Formula; Symmetry; System; Functional; mh* (harmonic average over directions) [m0]
Cs2AuCuTeSe; Cm; 1 + 1 superlattice; r2SCAN+D4; 0.469
NaLiPbGeBr3Cl3; R3; 1 + 1 superlattice; GAM; 1.389